DFT results

| crystal | system | theory | remark | result |
|---|---|---|---|---|
| an extra Rh atom in amorphous Ta2N | relaxed from the largest voids, mean over sites | r2SCAN | this method missed its lab check; a learned potential made the glass; other atoms move most in some hops; an estimate, as the glass settled further at some sites; single hops understate the barrier to diffusion | transition-state solution energy for the easiest hop, relative to bulk rhodium 1.09 eV |
| excess Ti atom in non-crystalline NbN | inserted into the largest voids, then relaxed, average over sites | PBEsol on r2SCAN geometries | the same calculation in r2SCAN missed its lab check; a learned potential made the glass; some hops end in hardly any well; an estimate, as the glass settled further at some sites; the glass settled further at some sites; single hops understate the barrier to diffusion | transition-state solution energy for the easiest hop, relative to bulk titanium -0.23 eV |
| an extra W atom in amorphous Ta2N | relaxed from the largest voids, mean over sites | PBEsol on r2SCAN geometries | the same calculation in r2SCAN missed its lab check; a learned potential made the glass; the glass settled further at some sites; a lower path may be missing; an estimate, as the glass settled further at some sites; single hops understate the barrier to diffusion | transition-state solution energy for the easiest hop, relative to bulk tungsten 2.55 eV |
| an extra La atom in amorphous Ta36Si14N50 | relaxed from the largest voids, mean over sites | r2SCAN | this method missed its lab check; a learned potential made the glass; other atoms move most in some hops; the glass settled further at some sites; an estimate, as the glass settled further at some sites; single hops understate the barrier to diffusion | transition-state solution energy for the easiest hop, relative to bulk lanthanum 2.04 eV |
| excess Hf atom in non-crystalline Zr₄₁Si₁₁N₄₈ | inserted into the largest voids, then relaxed, average over sites | PBEsol on r2SCAN geometries | the same calculation in r2SCAN missed its lab check; a learned potential made the glass; an estimate, as the glass settled further at some sites; single hops understate the barrier to diffusion | transition-state solution energy for the easiest hop, relative to bulk hafnium 0.41 eV |
| excess Pt atom in non-crystalline TaN | inserted into the largest voids, then relaxed, average over sites | r2SCAN | this method missed its lab check; a learned potential made the glass; other atoms move most in some hops; an estimate, as the glass settled further at some sites; single hops understate the barrier to diffusion | transition-state solution energy for the easiest hop, relative to bulk platinum 2.60 eV |
| excess Nb atom in non-crystalline Cu₅₀Ta₅₀ | inserted into the largest voids, then relaxed, average over sites | RPBE on r2SCAN geometries | not checked against measurements; a learned potential made the glass; some hops end in hardly any well | transition-state solution energy for the easiest hop, relative to bulk niobium 1.87 eV |
| an extra Re atom in amorphous Ta36Si14N50 | relaxed from the largest voids, mean over sites | PBEsol on r2SCAN geometries | the same calculation in r2SCAN missed its lab check; a learned potential made the glass; the electronic state varies in some hops; the glass settled further at some sites; an estimate, as the glass settled further at some sites; single hops understate the barrier to diffusion | transition-state solution energy for the easiest hop, relative to bulk rhenium 2.43 eV |
| excess Al atom in non-crystalline NbN | inserted into the largest voids, then relaxed, average over sites | r2SCAN | this method missed its lab check; a learned potential made the glass; an estimate, as the glass settled further at some sites; the glass settled further at some sites; single hops understate the barrier to diffusion | transition-state solution energy for the easiest hop, relative to bulk aluminum 1.59 eV |
| excess Re atom in non-crystalline Cu₅₀Ta₅₀ | inserted into the largest voids, then relaxed, average over sites | RPBE on r2SCAN geometries | not checked against measurements; a learned potential made the glass; other atoms move most in some hops | transition-state solution energy for the easiest hop, relative to bulk rhenium 1.87 eV |
| an extra Rh atom in amorphous W39Si23N38 | relaxed from the largest voids, mean over sites | r2SCAN | this method missed its lab check; a learned potential made the glass; an estimate, as the glass settled further at some sites; the glass settled further at some sites; single hops understate the barrier to diffusion | transition-state solution energy for the easiest hop, relative to bulk rhodium 1.39 eV |